crystal	system	method	remark	result
α-cristobalite SiO2(101) with 4.9 Cl per nm²	-	r²SCAN+rVV10	a thin slab's edges, which may be those of its other face	VBM vs. vacuum -8.56 eV; energy of the bottom of the conduction band, with the vacuum level as zero -1.80 eV
TiN(100) (clean surface)	reaction [C4H10N]* + MoO2Cl2 → Cl* + [C4H10N]MoO2Cl* at a full inhibitor layer of butylamine (bound by BuNH2 → C4H10N* + ½ H2; 5.6 per nm²), A = 1.78 nm² per cell	rev-vdW-DF2//r²SCAN+rVV10	not checked against measurements	energy change of reaction from isolated reactants to adsorbed products -3.12 eV; overall reaction energy, separated reactants to separated products 0.14 eV
(0001) surface of wurtzite CoO bearing 5.7 bridging OH groups per square nanometre, representing cobalt native oxide	reaction BuSH → SBu* + H* (by S-H scission; BuSH = butanethiol), 10 Pa gas pressure, 1.40 nm² cell	transition-state theory on rev-vdW-DF2//r²SCAN+rVV10	this method missed its lab check on sticking probabilities; a lower path may exist; an unconfirmed saddle; includes a rearrangement of the surface; this method nearly closes the oxide's gap; with estimated vibrations	decadic logarithm of the rate coefficient in s⁻¹ for reaction out of the adsorbed state at 250 °C 9.2
amorphous form of InGaZnO4	In atom (neighbours O at 2.10, 2.11, 2.24 and 2.42 Å; nearest metal Zn at 2.99 Å; 2.18 Å from the defect) with the most spin in its sphere at an O vacancy (charge +1; the missing O was bonded to 2 In, 1 Ga and 1 Zn; nearest metals Zn at 2.2 Å, In at 2.2 Å, In at 2.4 Å, Ga at 2.8 Å and Zn at 3.2 Å)	DFT-r2SCAN	not checked against measurements; a learned potential made the glass; it may ionize in a larger cell; this method's Ga and In couplings were 30 to 70% too small in two measured radicals; the isotropic part lacks core polarization; this form is never the stable one in HSE06	¹¹⁵In Fermi contact hyperfine coupling 3232 MHz; ¹¹⁵In HFCC (smallest-magnitude principal component) 3172 MHz; principal ¹¹⁵In hyperfine coupling constant of intermediate magnitude 3176 MHz; ¹¹⁵In hyperfine coupling tensor principal component (largest in magnitude) 3349 MHz